Simulation summary

- Sn4Pb4Se2SbTe5 (Cm), pair in the close arrangement: DFT (PBEsol) interaction energy of the pair (negative for attraction) -0.011 eV
- PtNi2F8 (0 0 1) surface (C2/m), t_film = 4.2 Å: GAM (remark: not the ground state) largest spin moment on one atom 1.610 μB
- ordered Ga0.25Al0.75P0.5Sb0.5 (Cm): SevenNet-l3i5+D3(BJ) (machine-learned potential) volume 24.3 Å³/atom
- Co3CaB2 (P6/mmm), point defect Vac_B⁰, 36-atom supercell: DFT (PBEsol) density of states within about 0.4 eV of the Fermi level 0.690 states/eV per atom
- GaBAs2 (P3m1): PET-OMat-S+D3(BJ) (machine-learned potential) formation energy 0.07 eV/atom
- Li2SiO3 (Cmc21), neutral Li-on-Si antisite, 36-atom cell, from the pure elements: DFT (PBEsol) formation energy 10.18 eV
- ordered GaP0.25As0.5Sb0.25 (Amm2), point defect Vac_Ga⁰ (next to 2 As and 2 Sb), 32-atom simulation cell, with respect to the elemental phases: r2SCAN+SOC (remark: doubtful: it includes the strain energy of another functional's geometry) formation energy 2.09 eV
- Ir5Mn (0 1 0) surface (Cmmm), t_film = 11.4 Å: DFT (PBEsol) density of states within about 0.2 eV of the Fermi level 1.017 states/eV per atom, spin polarisation near the Fermi level 14.53 %, largest spin moment on one atom 2.141 μB
- Na2ZrSe3 (C2/m): DFT (PBEsol) shortest distance between two atoms 2.677 Å
- WTiMo2Se8 (Pmm2): OFR2 density of states within about 0.4 eV of the Fermi level 0.355 states/eV per atom
- GaZn3Pt4Sr2 (C222), point defect Al_Zn (4-fold site), 1/9 substitution: HSE06 hybrid DFT substitution energy -0.79 eV
- kesterite-type SnZnCu2Se4, point defect Ga_Cu (site 1 of 2), 1/8 substitution: rev-vdW-DF2 calculated gap between filled and empty levels 0.000 eV
- CaMg11Pd (P-1), neutral Mg vacancy (next to 2 Ca, 9 Mg and 1 Pd), 26-atom cell: r2SCAN meta-GGA mean outward shift of the defect site's first shell of neighbours -0.033 Å, largest shift of a host atom 0.405 Å
- Co2CaSi2N (I4/mmm), point defect B_N, 1/5 substitution: r2SCAN meta-GGA substitution energy 3.34 eV
- powellite (MoCaO4), point defect Lu_Ca, 1/8 substitution: DD-RSH-CAM net spin moment of the cell 1 μB
- BiLaO2I2 (P4mm): r2SCAN+D3(BJ) volume 25.5 Å³/atom
- Zr3MoC2N2 (P1), neutral C vacancy (next to 1 Mo and 5 Zr), 32-atom cell: r2SCAN meta-GGA mean outward shift of the defect site's first shell of neighbours 0.091 Å, largest shift of a host atom 0.186 Å
- WZn2MgO6 (R3), point defect H_i⁰, 40-atom supercell: TASK (remark: doubtful: a missing or small moment may come from starting with too little spin, or none) net spin moment of the cell 0.052 μB, largest spin moment on one atom 0.055 μB
- PbYb3O (Pm-3m), point defect Sc_Yb, 16.7% Sc-doped: OFR2 density of states within about 0.4 eV of the Fermi level 0.466 states/eV per atom
- ordered Ba0.5Ca0.5PtGa (11-20) surface (P-3m1), t_film = 8.8 Å: HSE06 hybrid DFT work function 3.00 eV
- ordered CdSnP0.5Sb1.5 (C2), point defect Pb_Sn, 1/8 substitution: r2SCAN+rVV10 substitution energy 0.48 eV
- Pt2B (P63/mmc), (10-11) surface, 7.3 Å film: HSE06 hybrid DFT work function 5.35 eV
- ordered K0.5Rb0.5CdIrCl6 (C2): DFT (PBEsol) formation energy -1.08 eV/atom
- CaIrPtSi2 (Cmme), Ag substituting for Ir, 1 in 6: r2SCAN+SOC (remark: doubtful: it includes the strain energy of another functional's geometry) substitution energy 2.13 eV
- WZn3N4 (I-42m), point defect O_N, 1/16 substitution: HSE06 hybrid DFT (remark: doubtful: the run may have ended in a false, metastable or unconverged electronic or spin state) calculated gap between filled and empty levels 0.000 eV
- CoHgC4N4S4 (I-4), point defect B_C, 25% B-doped: r2SCAN meta-GGA net spin moment of the cell 4 μB, largest spin moment on one atom 2.659 μB
- AlZn4La5 (P4/mmm): DFT (PBEsol) volume 25.4 Å³/atom
- ordered Mg0.625Cd0.375S (P-4): MVS calculated widest gap near the Fermi level 3.522 eV, calculated gap between filled and empty levels 3.522 eV
- ZnCuPtTa (F-43m), point defect Ni_Pt, 1/8 substitution: DFT (PBEsol) substitution energy 0.81 eV
- IrHf4As (P4/mcc), point defect P_As, 1/4 substitution: optPBE-vdW (remark: doubtful: it includes the strain energy of another functional's geometry) substitution energy -0.52 eV
- Ca2LaAg2Al7 (R-3m): PET-OMAD-S (machine-learned potential) formation energy -0.35 eV/atom
- ordered Ta2.5Nb1.5CN (P3m1), point defect Hf_Nb (site 1 of 3), 1/12 substitution: r2SCAN+rVV10 substitution energy -0.35 eV